Computed values

With r2SCAN+U+rVV10, we obtain for the (1-11) surface of TiV2O4 [P-1] a surface energy of 1.34 J/m².
With r²SCAN, we obtain for the In7 Pt2 Zr1(103) surface [I4/mmm] a surface energy of 0.88 J/m².
Calculations on the Ba5 O2 Sb2(101) surface [Cc] with r²SCAN yield a surface energy of 0.52 J/m².
With r²SCAN, we obtain for the CuAu-ordered GaAs0.5P0.5(113) surface a surface energy of 0.98 J/m².
Calculations on the C1 N1 Pt2 V4(10-12) surface [P-3m1] with r²SCAN yield a surface energy of 2.26 J/m².
Calculations on the Ge3 Pt9 Tb2(111) surface [C2/c] with r²SCAN yield a surface energy of 1.52 J/m².
With r²SCAN, we obtain for the N3 Ta2(10-1) surface [P21/m] a surface energy of 1.18 J/m².
Calculations on the Ca1 N2 Zn2(20-21) surface [P-3m1] with r²SCAN yield a surface energy of 1.10 J/m².
Calculations on the (100) surface of Gd4As3 [I-43d] with r2SCAN+rVV10 yield a surface energy of 1.24 J/m².
With r²SCAN, we obtain for the (110) surface of Sr2IrO4 [I4/mmm] a surface energy of 1.00 J/m².
Calculations on the (110) surface of BaMg2O3 [Cmc21] with r²SCAN yield a surface energy of 0.91 J/m².
Calculations on the O32 Ru1 Sn7 W8(110) surface [C2] with r²SCAN yield a surface energy of 0.42 J/m².